Within MACE-MPA-0 (machine-learned potential), RbLiIrCl6 (P312) is found to have a frequency of the lowest Γ-point optical mode (negative values denote imaginary frequencies) of 42.89 cm^-1.